chalcopyrite silver aluminium sulfide by Meep, on r²SCAN+rVV10 with the gap of HSE06 => wire-grid PER at 193 nm 36.5 dB, pass-axis transmittance of the wire grid at 193 nm 22 %
tetragonal Si₂BAs in I4̄2d by Meep, on r²SCAN+rVV10 with the gap of HSE06 => wire-grid PER at 193 nm 24.0 dB, pass-axis transmittance of the wire grid at 193 nm 42 %
Be2GeSiN4 in Pc by Meep, on r²SCAN with the gap of HSE06 => wire-grid PER at 193 nm 3.1 dB, pass-axis transmittance of the wire grid at 193 nm 75 %
monoclinic AgCdTe₄ in P2₁/c by Meep, on r²SCAN => wire-grid PER at 193 nm 20.4 dB, pass-axis transmittance of the wire grid at 193 nm 30 %
rhombohedral Mn₆Fe₇ in R3̄m by Meep, on r²SCAN => wire-grid PER at 193 nm 12.2 dB, pass-axis transmittance of the wire grid at 193 nm 27 %
CsGdSiS4 in P212121 by Meep, on r²SCAN with the gap of HSE06 => wire-grid PER at 193 nm 36.8 dB, pass-axis transmittance of the wire grid at 193 nm 21 %
rhombohedral Mg₄Pd₃Cu in R3̄m by Meep, on r²SCAN => wire-grid PER at 193 nm 4.8 dB, pass-axis transmittance of the wire grid at 193 nm 18 %
ScFe3Si2 in P6/mmm by Meep, on r²SCAN => wire-grid PER at 193 nm 23.8 dB, pass-axis transmittance of the wire grid at 193 nm 30 %